{"compound": "the reaction CH2CH* → C2H2* + H* on Si-terminated C54-TiSi2(111)", "method": "harmonic transition-state theory on rev-vdW-DF2", "remark": "this method missed its lab check on barriers", "200 °C forward rate constant, log10(k/s⁻¹)": 7.1, "300 °C forward rate constant, log10(k/s⁻¹)": 8.1, "400 °C forward rate constant, log10(k/s⁻¹)": 8.9, "log10 of the reverse rate constant in s⁻¹ at 300 °C, per site at unit coverages": 7.5}
{"compound": "reaction step from MoO₂Cl₂* and AlH₃* to AlH₃Cl* and MoO₂Cl* on the Mo(110) facet", "method": "harmonic transition-state theory on optB88-vdW//rev-vdW-DF2", "remark": "the same calculation in rev-vdW-DF2 missed its lab check on barriers; only an estimate, as no saddle converged", "base-10 logarithm of the per-site forward rate constant in s⁻¹ at 200 °C and unit coverages": -4.4, "base-10 logarithm of the per-site forward rate constant in s⁻¹ at 300 °C and unit coverages": -1.5, "base-10 logarithm of the per-site forward rate constant in s⁻¹ at 400 °C and unit coverages": 0.5}
{"compound": "CH₃C(a) → CH₂C(a) + H(a) on the Si-terminated (112) face of the tetragonal polymorph of WSi₂", "method": "harmonic transition-state theory on optB88-vdW//rev-vdW-DF2", "remark": "the same calculation in rev-vdW-DF2 missed its lab check on barriers", "200 °C forward rate constant, log10(k/s⁻¹)": 0.9, "300 °C forward rate constant, log10(k/s⁻¹)": 3.0, "400 °C forward rate constant, log10(k/s⁻¹)": 4.5}
{"compound": "dissociation step Zn(C5H7O2)* → Zn* + C5H7O2* (C5H7O2 = acetylacetonate) on Ru(0001)", "system": "acac: acetylacetonate", "method": "harmonic transition-state theory on rev-vdW-DF2", "remark": "this method missed its lab check on barriers; the saddle has no imaginary mode on a rigid slab", "200 °C forward rate constant, log10(k/s⁻¹)": 11.2, "300 °C forward rate constant, log10(k/s⁻¹)": 11.4, "400 °C forward rate constant, log10(k/s⁻¹)": 11.6, "log10 of the reverse rate constant in s⁻¹ at 300 °C, per site at unit coverages": 9.2}
{"compound": "the reaction W(OH)* → WO* + H* on W(110)", "method": "harmonic transition-state theory on optB88-vdW//rev-vdW-DF2", "remark": "the same calculation in rev-vdW-DF2 missed its lab check on barriers", "200 °C forward rate constant, log10(k/s⁻¹)": 3.1, "300 °C forward rate constant, log10(k/s⁻¹)": 4.6, "400 °C forward rate constant, log10(k/s⁻¹)": 5.7, "log10 of the reverse rate constant in s⁻¹ at 300 °C, per site at unit coverages": 0.0}
{"compound": "MoNI₃* + H* → MoNI₂* + HI* on the Mo/N-terminated β-Mo₂N(001) surface", "method": "harmonic transition-state theory on RPBE//rev-vdW-DF2", "remark": "the program warned about an electronic state; the barrier may be far too high, as the path may not begin at the reactant's lowest pose; no saddle, and the path may rise further", "base-10 logarithm of the per-site forward rate constant in s⁻¹ at 200 °C and unit coverages": -18.3, "base-10 logarithm of the per-site forward rate constant in s⁻¹ at 300 °C and unit coverages": -13.1, "base-10 logarithm of the per-site forward rate constant in s⁻¹ at 400 °C and unit coverages": -9.4, "log10 of the reverse rate constant in s⁻¹ at 300 °C, per site at unit coverages": 1.7}
{"compound": "c-[CCCH₂CH₂CCHCH₂CH]* + O* → c-[CCCH₂CH₂CCCH₂CH]* + OH* on Ir(111)", "method": "harmonic transition-state theory on RPBE//rev-vdW-DF2", "base-10 logarithm of the per-site forward rate constant in s⁻¹ at 200 °C and unit coverages": -0.5, "base-10 logarithm of the per-site forward rate constant in s⁻¹ at 300 °C and unit coverages": 2.0, "base-10 logarithm of the per-site forward rate constant in s⁻¹ at 400 °C and unit coverages": 3.8, "log10 of the reverse rate constant in s⁻¹ at 300 °C, per site at unit coverages": 3.1}
{"compound": "surface reaction SiH₄_ads + I_ads → SiH₃_ads + HI_ads on Si-terminated tetragonal MoSi₂(112)", "method": "harmonic transition-state theory on r2SCAN+rVV10//rev-vdW-DF2", "remark": "the same calculation in rev-vdW-DF2 missed its lab check on barriers", "base-10 logarithm of the per-site forward rate constant in s⁻¹ at 200 °C and unit coverages": 0.3, "base-10 logarithm of the per-site forward rate constant in s⁻¹ at 300 °C and unit coverages": 2.2, "base-10 logarithm of the per-site forward rate constant in s⁻¹ at 400 °C and unit coverages": 3.6, "log10 of the reverse rate constant in s⁻¹ at 300 °C, per site at unit coverages": 8.8}